First-principles data

With PET-OMat-S (machine-learned potential), we obtain for the (110) facet of NiW (P4/mmm) (5.6 Å film) a surface energy σ of 2.83 J/m2.
With PBE+D3(BJ), we obtain for the (11-20) facet of B<sub>3</sub>InP<sub>2</sub>Sb<sub>2</sub> (R3m) (9.3 Å film) (remark: doubtful: it includes the strain energy of another functional's geometry) a surface energy σ of 0.87 J/m2.
With GGA-PBE, we obtain for the (100) surface of PbSrNb2O6 (I-42m) (8.6 Å film) a surface energy σ of 0.95 J/m2.
Calculations on the (11-20) facet of AsGaInN (P3m1) (7.5 Å film) with PET-MAD-S 1.6 (machine-learned potential) yield a surface energy σ of 0.55 J/m2.
With r²SCAN, we obtain for the (010) facet of ferroelectric NNaO<sub>2</sub> (5.4 Å film) a surface energy σ of 0.42 J/m2.
Calculations on the (001) facet of Ge<sub>2</sub>Mg<sub>6</sub>Si (Immm) (20.2 Å film) with PET-OMAD-S (machine-learned potential) yield a surface energy σ of 0.83 J/m2.
Calculations on the (11-20) facet of LaO<sub>3</sub>Y (P-3m1) (5.6 Å film) with MACE-MPA-0 (machine-learned potential) (remark: doubtful: the cell's symmetry or starting geometry may have kept it from a lower structure) yield a surface energy σ of 1.19 J/m2.
With SevenNet-l3i5 (machine-learned potential), we obtain for the (100) facet of costibite (CoSSb) (3.6 Å film) a surface energy σ of 0.68 J/m2.
With r²SCAN+SOC, we obtain for the (11-20) facet of Al<sub>2</sub>Si<sub>2</sub>Y (P-3m1) (10.4 Å film) (remark: doubtful: it includes the strain energy of another functional's geometry) a surface energy σ of 1.15 J/m2.
Calculations on the (110) facet of tetrataenite (FeNi) (5.2 Å film) with GGA-PBEsol yield a surface energy σ of 2.79 J/m2.
Calculations on the (110) facet of ordered Mg<sub>0.5</sub>Cd<sub>0.5</sub>O (P4/mmm) (4.6 Å film) with PW91 (remark: doubtful: it includes the strain energy of another functional's geometry) yield a surface energy σ of 0.53 J/m2.
With GGA-PBE, we obtain for the (010) facet of Ag<sub>2</sub>O<sub>2</sub>Pd (Immm) (4.6 Å film) a surface energy σ of 0.71 J/m2.
With PET-OMAD-S (machine-learned potential), we obtain for the (100) facet of SeTe (C2) (16.7 Å film) a surface energy σ of 0.50 J/m2.
Calculations on the (110) facet of Heusler MnRh<sub>2</sub>Sn (4.4 Å film) with GGA-PBEsol yield a surface energy σ of 1.65 J/m2.
Calculations on the (100) facet of α-SiZr (10.4 Å film) with optB88-vdW yield a surface energy σ of 2.47 J/m2.
Calculations on the (001) surface of Ag (Fm-3m) (16.0 Å film) with SCC-DFTB (tight binding) yield a surface energy σ of 1.22 J/m2. As measured, Ag (Fm-3m) has a mean surface energy of 1.14 J/m².
Calculations on the (10-10) facet of InN<sub>3</sub>Sc<sub>2</sub> (P-3m1) (8.5 Å film) with r²SCAN (remark: doubtful: it includes the strain energy of another functional's geometry) yield a surface energy σ of 3.02 J/m2.
Calculations on the (100) facet of Ru<sub>2</sub>Si<sub>2</sub>Y (I4/mmm) (8.3 Å film) with rev-vdW-DF2 (remark: doubtful: it includes the strain energy of another functional's geometry) yield a surface energy σ of 2.46 J/m2.
With GGA-PBE, we obtain for the (010) facet of ordered InSbSe<sub>0.5</sub>Te<sub>2.5</sub> (Cm) (6.4 Å film) a surface energy σ of 0.23 J/m2.
With GGA-PBE, we obtain for the (11-20) facet of ordered Cd<sub>0.75</sub>Zn<sub>0.25</sub>Se<sub>0.5</sub>Te<sub>0.5</sub> (P3m1) (6.7 Å film) a surface energy σ of 0.15 J/m2.
Calculations on the (11-20) facet of CHfMoN (P3m1) (7.4 Å film) with GGA-PBEsol yield a surface energy σ of 2.90 J/m2.
Calculations on the (11-20) surface of SnGe2SeTe2 (P3m1) (6.3 Å film) with r²SCAN yield a surface energy σ of 0.36 J/m2.
Calculations on the (110) facet of As<sub>4</sub>CoCu (P-1) (11.6 Å film) with PET-OMat-S (machine-learned potential) yield a surface energy σ of 0.28 J/m2.
Calculations on the (001) facet of BNi (Cmcm) (5.9 Å film) with SevenNet-0 (machine-learned potential) yield a surface energy σ of 1.91 J/m2.
With GGA-PBEsol, we obtain for the (11-20) facet of AsIn<sub>3</sub>PSb (P3m1) (6.5 Å film) a surface energy σ of 0.54 J/m2.
With GGA-PBE, we obtain for the (110) facet of ordered Mg<sub>0.8</sub>Zn<sub>0.2</sub>O (I4/m) (4.7 Å film) (remark: doubtful: it includes the strain energy of another functional's geometry) a surface energy σ of 1.74 J/m2.
Calculations on the (10-10) surface of CoAgSb2 (P-3m1) (3.5 Å film) with GGA-PBEsol (remark: doubtful: it includes the strain energy of another functional's geometry) yield a surface energy σ of 0.96 J/m2.
With GGA-PBE, we obtain for the (11-20) facet of LiNbO3-type O<sub>3</sub>SnZn (R3c) (8.0 Å film) a surface energy σ of 1.19 J/m2.
With PET-MAD-S 1.6 (machine-learned potential), we obtain for the (001) surface of IrO2 (P42/mnm) (4.7 Å film) a surface energy σ of 3.10 J/m2.
With LDA, we obtain for the (11-20) surface of BaCuP (P63/mmc) (6.1 Å film) a surface energy σ of 0.92 J/m2.
Calculations on the (10-10) surface of wurtzite GaAs (P63mc) (17.5 Å film) with GGA-PBE yield a surface energy σ of 0.48 J/m2. Measurements on GaAs (zinc-blende, F-43m) find a surface energy of 0.86 J/m² ((110) face).
Calculations on the (001) surface of α-cristobalite SiO2 (P41212) (8.5 Å film) with r²SCAN+rVV10 (remark: doubtful: it includes the strain energy of another functional's geometry) yield a surface energy σ of 2.35 J/m2. Measurements on SiO2 (amorphous) find a mean surface energy of 0.259 J/m² (296 K, surface in air, HF solution calorimetry).